{"compound": "Mg5Ag4In4", "space_group": "I4/m, No. 87", "method": "r2SCAN", "R at λ = 450 nm [%]": 82, "R at λ = 550 nm [%]": 82, "R at λ = 633 nm [%]": 83, "R at λ = 650 nm [%]": 83}